Computed values

Si(111) slab with a single H atom adsorbed on every top-layer atom, band of the rock of CH3 bonded to C (mixed with the C-C stretch of CH3 bonded to C; rock of CH3 bonded to N; the lower in wavenumber of 2 such; 3 modes per cell) at the reacting site after the step Si-H* + Hf(NEtMe)4 → Si-Hf(NEtMe)3* + HNEtMe, cell area 1.2 nm²
functional: r2SCAN+rVV10
remark: the product may have lower forms
harmonic vibrational frequency of the band's lowest mode: 893 cm^-1
highest harmonic frequency in the band: 904 cm^-1

(101)-oriented alpha-cristobalite SiO2 with 4.9 Q3 Si-OH surface sites per nm², band of the skeletal bend at C bonded to three C and N (mixed with the C-C stretch of CH3 bonded to C; rock of CH3 bonded to C; the highest in wavenumber of 3 such; 5 modes per cell) at the reacting site after the step O-H* + Mo(NtBu)2(NMe2)2 → O-Mo(NtBu)2(NMe2)* + HNMe2, cell area 1.6 nm²
functional: r2SCAN+rVV10
remark: such values missed their lab check in r2SCAN+rVV10; the product may have lower forms
harmonic vibrational frequency of the band's lowest mode: 1207 cm^-1
highest harmonic frequency in the band: 1241 cm^-1
harmonic vibrational frequency for an electric field normal to the surface: 1230 cm^-1
harmonic frequency ω as probed by a surface-parallel IR field: 1210 cm^-1

NH2/NH-terminated β-Si3N4(0001) (6.0 NH2 nm⁻², 6.0 NH nm⁻²), band of the scissor of NH2 bonded to Si (7 modes per cell) at the reacting site before the step N-H* + MoCl5 → N-MoCl4* + HCl, cell area 1.5 nm²
functional: r2SCAN+rVV10
remark: such values missed their lab check in r2SCAN+rVV10
harmonic vibrational frequency of the band's lowest mode: 1522 cm^-1
highest harmonic frequency in the band: 1538 cm^-1
harmonic vibrational frequency for an electric field normal to the surface: 1538 cm^-1
harmonic frequency ω as probed by a surface-parallel IR field: 1523 cm^-1